Computed values

AgIn(11-20) in P-6m2, 6.4-Å-thick slab
functional: DFT (PBEsol)
remark: doubtful
density of states N(E) averaged over approximately EF ± 0.2 eV: 0.352 states/eV per atom

PtCuAl4(100) in I422, 9.1-Å-thick slab
functional: DFT (PBE)
remark: doubtful
density of states N(E) averaged over approximately EF ± 0.2 eV: 0.333 states/eV per atom